DFT results

When Ru(dmbd)(CO)3 adsorbed on Ru(0001) precovered with 5.0 O per nm² (1.59 nm² cell, dmbd: 2,3-dimethylbutadiene) is calculated with rev-vdW-DF2, the shortest bond from adsorbate Ru to surface Ru is 2.64 Å, the shortest bond from adsorbate C to surface Ru is 2.03 Å, the shortest bond from adsorbate O to surface Ru is 2.19 Å, the longest Ru-C bond length within the adsorbate is 2.25 Å, the longest C-C bond length within the adsorbate is 1.50 Å and the C-O bond length within the adsorbate is 1.24 Å.